When PbCuHf [Pnma] (-2% (100) biaxial strain) is calculated with GGA-PBEsol, the calculated bandgap energy is 0.00 eV.

We ran GGA-PBEsol on CdNaRbTe2 [Cm] and found that its ΔEf is -0.75 eV per atom.